Calculated properties

With SCAN, we obtain for monoclinic KSnFBr2 (space group P2_1/m) (remark: doubtful: it includes the strain energy of another functional's geometry) a ΔHf of -1.86 eV per atom.
Calculations on orthorhombic Ti5Ge (space group Cmmm) with DFT-LDA (remark: doubtful: it includes the strain energy of another functional's geometry) yield a ΔHf of -0.28 eV per atom.
Calculations on BaMnN3 (space group Cmcm) with HSE (remark: doubtful: it includes the strain energy of another functional's geometry) yield a ΔHf of -0.09 eV per atom.
With r2SCAN+D3(BJ), we obtain for HfTiPt2Se6Te2 (space group P1) a ΔHf of -0.79 eV per atom.
With MACE-MPA-0 (machine-learned potential), we obtain for orthorhombic Fe2Co5Ge (space group Pbam) a ΔHf of -0.05 eV per atom.
With DFT-LDA, we obtain for triclinic SrCaAg2O4 (space group P-1) (remark: doubtful: it includes the strain energy of another functional's geometry) a ΔHf of -1.79 eV per atom.
With HSE, we obtain for monoclinic InAl2GaP3Sb (space group Pm) a ΔHf of -0.41 eV per atom.
Calculations on CaCo2BP (space group I4mm) with GGA-PBEsol yield a ΔHf of -0.69 eV per atom.
With SevenNet-l3i5+D3(BJ) (machine-learned potential), we obtain for monoclinic Ga2AlTe3 (space group C2/m) a ΔHf of -0.32 eV per atom.
With DFT-LDA, we obtain for rhombohedral InGaSTe (space group R3m) (remark: doubtful: it includes the strain energy of another functional's geometry) a ΔHf of -0.44 eV per atom.
With r²SCAN, we obtain for tetragonal Ta8Ir (space group I4/mmm) a ΔHf of -0.21 eV per atom.
With SevenNet-l3i5 (machine-learned potential), we obtain for tetragonal W2Co (space group I4/mcm) a ΔHf of -0.11 eV per atom.
With r²SCAN, we obtain for In2TeS (space group Pmn21) (remark: doubtful: it relaxed to a cell whose proportions differ from the given one's by over 8%) a ΔHf of -0.53 eV per atom.
With PET-OMAD-S (machine-learned potential), we obtain for monoclinic IrPtPd2Ge4 (space group Pm) a ΔHf of -0.49 eV per atom.
Calculations on monoclinic CdHgZn2Se4 (space group Pm) with PET-MAD-S 1.6 (machine-learned potential) yield a ΔHf of -0.66 eV per atom.
Calculations on orthorhombic Ti3NSe (space group Cmcm) with r²SCAN yield a ΔHf of -1.35 eV per atom.
Calculations on tetragonal ordered ZnTe0.25Se0.75 (space group I4mm) with rVV10 yield a ΔHf of -0.44 eV per atom.
Calculations on monoclinic Sn4Pb3GeSe2Te6 (space group Pm) with r²SCAN (remark: doubtful: it includes the strain energy of another functional's geometry) yield a ΔHf of -0.33 eV per atom.
Calculations on a sheet of Bi2Sb2S3Te3 (space group Pm) (1 layer) with r2SCAN+D3(BJ) yield a ΔHf of -0.22 eV per atom.
With r²SCAN, we obtain for monoclinic PtNiCu2Al6 (space group Cm) a ΔHf of -0.56 eV per atom.
With r²SCAN, we obtain for trigonal Nb3CrAl2C2 (space group P3m1) a ΔHf of -0.45 eV per atom.
With r2SCAN+D3(BJ), we obtain for orthorhombic InAlS2Se (space group Cmc2_1) a ΔHf of -0.99 eV per atom.
With r2SCAN+rVV10, we obtain for LaNi2SbC (space group Cmcm) a ΔHf of -0.40 eV per atom.
With GGA-PBEsol, we obtain for cubic Zr4Au4AlGa3 (space group P-43m) a ΔHf of -0.59 eV per atom.
Calculations on Sc5Te3 (space group P63/mcm) with HSE yield a ΔHf of -0.92 eV per atom.
With BEEF-vdW, we obtain for CoCuSnBi (space group P3m1) (remark: doubtful: it includes the strain energy of another functional's geometry) a ΔHf of 0.13 eV per atom.
With r²SCAN, we obtain for orthorhombic SrCuSn2 (space group Cmcm) a ΔHf of -0.47 eV per atom.
Calculations on RhPdCuIn (space group F-43m) with r²SCAN yield a ΔHf of -0.35 eV per atom.
Calculations on tetragonal PdCuIn4 (space group I422) with PET-OMAD-S (machine-learned potential) yield a ΔHf of -0.22 eV per atom.
With BEEF-vdW, we obtain for hexagonal Hf3PdNiCuAl3 (space group P-6) a ΔHf of -0.56 eV per atom.
Calculations on monoclinic AuAsO4 (space group C2/c) with GGA-PBEsol (remark: doubtful: it relaxed to a cell whose proportions differ from the given one's by over 8%) yield a ΔHf of -0.78 eV per atom.
With DFT-LDA, we obtain for Mg3CdZn4O8 (space group C2) (remark: doubtful: it includes the strain energy of another functional's geometry) a ΔHf of -2.05 eV per atom.